DFT results

r²SCAN run on Li2SrSnS4 [I-42m] finished: net magnetization = 0.00 μ_B/atom
r2SCAN+U+rVV10 run on CsNiCl3 [P63/mmc] finished: net magnetization = 0.00 μ_B/atom
GGA-PBE run on Li4Y3Si4 [Immm] finished: net magnetization = 0.00 μ_B/atom
r²SCAN run on Li3Pt2Cu3Au4 [P4/mmm] finished: net magnetization = 0.00 μ_B/atom
PBE+U run on δ-vanadia [C2/c] finished: net magnetization = 0.00 μ_B/atom
GGA-PBE run on hexagonal Laves phase TaV2 finished: net magnetization = 0.00 μ_B/atom
r2SCAN+rVV10 run on LiCuFe2Se4 [I-4] finished: net magnetization = 0.00 μ_B/atom
r²SCAN run on MnIrGe [Pnma] finished: net magnetization = 1.34 μ_B/atom